Calculated properties

PBEsol predicts that hexagonal Lu₂O₃ has a calculated band gap of 3.8 eV. Experiment gives Lu2O3 (cubic, Ia-3) a band gap of 5.8 eV.
PBEsol predicts that the Mn₂IrCoGe₂(112̄0) surface (space group P6̄m2) (8.3 Å thick film) has a vacuum work function of 4.8 eV.